Pt<sub>2</sub>PdTeS<sub>4</sub>Se (space group P1, no. 1)
functional: SOGGA
remark: doubtful: it includes the strain energy of another functional's geometry
E<sub>mix</sub> (ref. Pt<sub>3</sub>TeS<sub>4</sub>Se and Pd<sub>3</sub>TeS<sub>4</sub>Se, both R3): 5.708 meV atom⁻¹